- cubic AlAs, vanadium at the Al position, net spin moment: 2 μB for charge 0, 3 μB for charge -1: HSE06 (remark: such values missed their lab check) relaxation energy (charge 0, from the geometry of charge -1) 0.21 eV, Huang Rhys factor (charge 0, from the geometry of charge -1) 12, effective phonon energy (charge 0, along the 0/-1 configuration coordinate) 17 meV, relaxation energy (charge -1, from the geometry of charge 0) 0.20 eV, Huang Rhys factor (charge -1, from the geometry of charge 0) 11, effective phonon energy (charge -1, along the 0/-1 configuration coordinate) 16 meV